trigonal Ac₂SiBr₂ (space group P3̄m1, #164), sheet, 1 ML by N12 -> E_vac − E_CBM 4.02 eV
orthorhombic Sc₂S₂Se (space group Immm, #71), (100) surface, 3.7 Å thick film by HSE06 -> E_vac − E_CBM 3.79 eV
GaAl2BN4 (space group I-4), (100) surface, 10.6 Å film by PBEsol (remark: doubtful: a missing or small moment may come from starting with too little spin, or none) -> E_vac − E_CBM 5.79 eV
monoclinic Al₄InAs₂Sb₃ (space group Cm, #8), (010) surface, 8.5 Å thick film by HSE06 -> E_vac − E_CBM 3.92 eV